Computed values

optB88-vdW//r²SCAN+rVV10 predicts that the reaction MoO2Cl2 → MoO2Cl* + Cl* at a full inhibitor layer of butanethiol (bound by BuSH + OH* → C4H9S* + H2O; 3.8 per nm²) on hydroxylated monoclinic HfO<sub>2</sub>(-111) surface with 2.3 terminal and 2.3 bridging OH groups per nm² (A = 1.31 nm² per cell) (remark: not checked against measurements; the top may be a constrained point on the way into the layer; the top of the way in, as none of the reaction's own was located) has a TS energy relative to separated reactants of -0.48 eV.